Computed values

Formula	Symmetry	System	Theory	Remark	Isotropic part of the ¹³⁹La hyperfine tensor [MHz]	Anisotropic HF constant b of ¹³⁹La (defined by A∥ = a + 2b) [MHz]
hexagonal La<sub>2</sub>O<sub>3</sub>	P-3m1	V<sub>La</sub> center, charge -2, spin 1/2, about Cs symmetry, nucleus: La with 7 O at 2.30 to 2.96 Å, 2.86 Å from the atom with the most spin, mean of 2 alike	r2SCAN on HSE06 geometries	this charge is never the stable one; the state is in doubt; the isotropic part lacks core polarization	-25.1	-1.93